{"compound": "zinc-blende gallium phosphide", "space_group": "F-43m", "system": "O on the P site (O_{P}), charge 0, spin 1/2, about C3v symmetry, nucleus: P with 4 Ga at 2.36 to 2.38 Å, 8.03 Å from the atom with the most spin, mean of 6 alike", "method": "HSE06", "remark": "the isotropic part lacks core polarization", "isotropic ³¹P hyperfine coupling a [MHz]": 7.24, "axial ³¹P hyperfine coupling b (A∥ = a + 2b) [MHz]": 0.71}